Simulation summary

An O<sub>As</sub> center in chalcopyrite BeSnAs<sub>2</sub> was studied in HSE06, where its (1+/0) charge transition level above the VBM equals 0.05 eV, its (1+/0) charge transition level below the CBM equals 1.29 eV, its (0/1-) charge transition level above the VBM equals 0.12 eV, its (0/1-) charge transition level below the CBM equals 1.21 eV, its (1-/2-) charge transition level above the VBM equals 1.03 eV and its (1-/2-) charge transition level below the CBM equals 0.31 eV.
Within r2SCAN, PrPtSi (I4<sub>1</sub>md) is found to have a principal component of the electric field gradient at the platinum site of 40.2 ×10²¹ V/m² and an EFG asymmetry (Pt) of 0.10.